An O atom (neighbours Zn at 1.97 Å (which has 4 O), In at 2.07 Å (5 O), In at 2.09 Å (5 O); 2.4 Å from the defect) at an O vacancy (charge +1; the missing O was bonded to 2 In, 1 Ga and 1 Zn; nearest metals Ga at 1.5 Å, Zn at 2.0 Å, In at 2.1 Å, In at 2.6 Å and Zn at 3.3 Å) in amorphous InGaZnO<sub>4</sub> cooled from the melt at 3 K/ps was studied in HSE06 on r²SCAN geometries (remark: not checked against measurements; a learned potential made the glass; this form is never the stable one in HSE06), where its isotropic ¹⁷O hyperfine coupling equals -35.9 MHz, its principal ¹⁷O hyperfine value (smallest in size) equals -29.2 MHz, its principal ¹⁷O hyperfine value (middle in size) equals -29.9 MHz and its principal ¹⁷O hyperfine value (largest in size) equals -48.6 MHz.